Computed values

revPBE+D3(BJ) predicts that V_N^× (site 4 of 8) in GeSi2N4 [Pm, No. 6] (28-atom cell, from the pure elements) (remark: doubtful: it includes the strain energy of another functional's geometry) has a defect formation energy of 2.32 eV.
PET-OMat-S (machine-learned potential) predicts that V_Pd^× in L12 FePd3 (32-atom cell, Pd-rich) has a defect formation energy of 1.58 eV.
DFT-r2SCAN gives V_Sr^× in tausonite (strontium titanium trioxide) (40-atom cell, from the pure elements) a defect formation energy of 9.58 eV.
DFT-PBEsol predicts that Li_i^× in silver diphosphide [P21/c, No. 14] (24-atom cell, from the pure elements) has a defect formation energy of 0.46 eV.
DFT-PBEsol gives a neutral As-on-Ga antisite (site 1 of 2) in Ga3AlN2As2 [Cmm2] (32-atom cell, from the pure elements) a defect formation energy of 1.25 eV.
DFT-PBEsol predicts that V_Si^× (site 2 of 3) in Ti3ZrSi3Ge [Pm, No. 6] (32-atom cell, from the pure elements) has a defect formation energy of 2.64 eV.
DFT-PBEsol predicts that a neutral Ta vacancy (site 2 of 2) in TaC [P63mc] (32-atom cell, Ta-rich) (remark: doubtful: it includes the strain energy of another functional's geometry) has a defect formation energy of 4.34 eV.
SCAN predicts that V_Se^× in HgMgSeTe [P3m1, No. 156] (36-atom cell, from the pure elements) (remark: doubtful: it includes the strain energy of another functional's geometry) has a defect formation energy of 2.31 eV.